DFT results

When an adsorbed Ti monomer on the clean (001) surface of beta-Mo2N is calculated with rev-vdW-DF2, the shortest distance to an Mo atom at the most stable adsorption site is 2.57 angstrom, the adatom z coordinate at its ground-state site, with the clean surface's topmost atom at z = 0 is 1.18 angstrom, the Bader charge q in the most favorable site is 0.66 e and the absolute Hirshfeld spin moment of the adatom at its most stable site is 0.00 μ_B.
When a single F adatom on Mo(100) is calculated with DFT-PBEsol, the nearest-neighbour distance to Mo at the saddle point for the most facile hop is 1.91 angstrom, the adatom height at the transition state of the easiest hop, relative to the clean surface's outermost atom is 1.85 angstrom, the Bader charge at the saddle point of the lowest-barrier hop is -0.67 e and the size of the adatom's Hirshfeld spin moment at the activated state of the easiest hop is 0.00 μ_B.